First-principles data

Formula; Symmetry; Case; Functional; Remark; Result
monoclinic indium gallium zinc oxide; P2/m; Sn_Ga-N_O associate, Ga and Zn ordered in rows, charge +1, spin 1/2, on the O site with 2 Ga and 2 Zn at a mean 2.03 Å, about C1 symmetry, nucleus: Ga with 4 O at 1.86 to 2.23 Å and 1 N at 1.92 Å, 1.92 Å from the atom with the most spin; PBEsol on HSE06 geometries; the isotropic part lacks core polarization; "Fermi contact term for ⁶⁹Ga -88.5 MHz; ⁶⁹Ga anisotropic hyperfine parameter b (A∥ = a + 2b) -0.66 MHz"
the gas-phase reaction GaEt3(NH2Me) → GaEt3 + MeNH2; -; -; a collision-limit estimate on PBE0-D3(BJ); not checked against measurements; "log10(k∞,max/s⁻¹) at 200 °C 9.8; log10(k∞,max/s⁻¹) at 300 °C 11.3; log10(k∞,max/s⁻¹) at 400 °C 12.3"